First-principles data

Compound & Space group & System & Method & Remark & Surface formation energy [J/m²] \\
\hline
monoclinic MoSi2O7(010) slab & P2/c & - & r²SCAN+U+rVV10 & - & 0.29 \\
MnGa14SnAs16 & I-42m & (101) surface & DFT (r2SCAN) & may be polar & 0.72 \\
orthorhombic FeAlCrO4 (iron aluminum chromium oxide) & Imma & (110)-oriented surface & DFT (r2SCAN) & may be polar & 1.46 \\
monoclinic Ba4Sr2C9 (barium strontium carbide) & C2/m & (13-1)-oriented surface & r²SCAN+rVV10 & - & 0.70 \\
ZnBeS2 & Pna21 & (110) surface & DFT (r2SCAN) & - & 0.55 \\
orthorhombic Nb2O5 (niobium oxide) & Pmmn & (110)-oriented surface & r²SCAN+rVV10 & - & 0.87 \\
tetragonal YGa8Al7As16 (yttrium gallium aluminum arsenide) & I-42m & (101)-oriented surface & DFT (r2SCAN) & - & 0.74 \\
rhombohedral Ba2TaSbO6(0001) slab & R3 & - & DFT (r2SCAN) & - & 0.32 \\
orthorhombic Mn4GeP(100) slab & Pnma & - & DFT (r2SCAN) & - & 1.57 \\
cubic Li2MgCl4 (lithium magnesium chloride) & Fd-3m & (110)-oriented surface & r²SCAN+rVV10 & - & 0.41 \\
AgCuAuTaTe4 & P-42m & (001) surface & r²SCAN+rVV10 & - & 0.45 \\
tetragonal ordered BeGe0.5Si0.5N2(100) slab & I-4 & - & DFT (r2SCAN) & - & 3.76 \\
monoclinic RbScAl4CTeSe5(100) slab & Cm & - & DFT (r2SCAN) & may be polar & 0.58 \\
HfZrO4 & P212121 & (211) surface & DFT (r2SCAN) & - & 1.29 \\
trigonal Ta2C (tantalum carbide) & P-3m1 & (10-11)-oriented surface & DFT (PBEsol) & - & 3.23 \\
monoclinic YbAlV2O8 (ytterbium aluminum vanadium oxide) & C2/m & (11-2)-oriented surface & DFT (r2SCAN) & - & 0.70 \\
tetragonal Sr4Sc13Hf6In5C8O4(001) slab & I4/mmm & - & DFT (r2SCAN) & - & 0.36 \\
Ba3In(BO3)3 & R-3 & (02-21) surface & DFT (r2SCAN) & - & 0.91 \\
Ta2Mn2SiP & Pmc21 & (121) surface & r²SCAN+rVV10 & - & 2.50 \\
hexagonal CaAuSb (calcium gold antimonide) & P63/mmc & (0001)-oriented surface & DFT (r2SCAN) & - & 0.71 \\
orthorhombic Hf2Zr4AgHg intermetallic & Pmmm & (011)-oriented surface & r²SCAN+rVV10 & - & 2.17 \\
orthorhombic Ca2MnO4 (calcium manganese oxide) & Pbam & (011)-oriented surface & DFT (r2SCAN) & - & 1.09 \\
monoclinic CuHgZnBeAlTe5(041) slab & C2 & - & r²SCAN+rVV10 & - & 0.49 \\
monoclinic Zn10PdO12 (zinc palladium oxide) & C2/m & (010)-oriented surface & DFT (r2SCAN) & - & 0.87 \\